amorphous-phase InGaZnO4, O atom (bonded to 4 In; 2.68 Å from the defect) at interstitial H (charge -1; as H on metal; nearest metals Zn at 1.7 Å, In at 1.8 Å, Zn at 2.8 Å, In at 2.8 Å and Ga at 2.9 Å) / HSE06 on r2SCAN geometries (remark: such values missed their lab check; a learned potential made the glass; usually not the lowest form at this charge) / nuclear quadrupole coupling constant C_Q of ¹⁷O 3.07 MHz
hydroxylated α-cristobalite SiO2(101) (single silanols, 4.9 OH/nm²), band of the Si-O stretch of OH bonded to Si (mixed with the motion of the slab's own bonds; bend of OH bonded to Si; the higher in wavenumber of 2 such; one mode per cell) at the reacting site after the step O-H* + SiPh(OMe)3 → O-SiPh(OMe)2* + MeOH, 1.6 nm² cell / DFT-PBEsol (remark: not checked against measurements; the product may have lower forms) / infrared band strength per cell for out-of-plane polarisation 12 km/mol